First-principles data

Ru on Ti's site in tetragonal BaTiO3 (P4mm) was studied in r2SCAN with HSE06 band edges (remark: the perfect host is probably unstable at 0 K; less sure for a partly filled d or f shell; a charge may not be stable; the host's gap is unsure), where its trap level E_t − E_v (+1/0) equals 2.07 eV, its donor ionization energy (+1/0) equals 1.23 eV, its acceptor ionization energy (0/-1) equals 2.23 eV, its trap depth E_c − E_t (0/-1) equals 1.08 eV, its trap level E_t − E_v (-1/-2) equals 2.39 eV and its trap depth E_c − E_t (-1/-2) equals 0.92 eV.

Within transition-state theory on optB88-vdW//r2SCAN+rVV10, the reaction MoOF4 → MoOF3* + F* at a full inhibitor layer of butanethiol (bound by BuSH → C4H9S* + ½ H2; 5.9 per nm²), less one molecule per cell, on bare (110) face of molybdenum (1.54 nm² slab cell, gas phase at 10 Pa) (remark: not checked against measurements; from a constrained structure, not a true saddle; the adsorbed precursor is ionized, so this holds only at about one per cell; the inhibitors move aside, over an unknown barrier; the top may be a constrained point on the way into the layer; with estimated vibrations) is found to have a base-10 logarithm of the unimolecular rate constant from the adsorbed state in s⁻¹ at 400 °C of 8.5.